Computed values

Compound	Space group	Theory	Volume [A^3/atom]
NP2V4	Pbam, No. 55	r²SCAN	11.8
Hf2CuGa2	C2/m	r²SCAN	16.9
SrNiSi	P21/c	r²SCAN	21.4
FeO6RhSr2	Fm-3m, No. 225	r2SCAN+U	12.1
Bi2O3(SeO4)	P1	r²SCAN	14.6
Pt2RuV	Pmmn, No. 59	r²SCAN	14.3
Ni5S4	I-42m, No. 121	r²SCAN	14.4
Ge2Pt2Tb	P4/nmm, No. 129	r²SCAN	18.4
CaGe2Zn6	P4/mmm, No. 123	r²SCAN	16.9
AuGa2LiTe4	I-4, No. 82	r2SCAN+rVV10	29.3
AlCa6Si2	Immm, No. 71	r²SCAN	29.4
YNiIn6	P4/mmm	r²SCAN	23.6
C21H15ClO2S	P-1, No. 2	r2SCAN+rVV10	10.0
SnV4Te8	F-43m	r2SCAN+rVV10	27.7
FLa3O8Si2	C2/c, No. 15	r²SCAN	14.2
Cs2GeMgTe4	I-42m, No. 121	r2SCAN+rVV10	37.6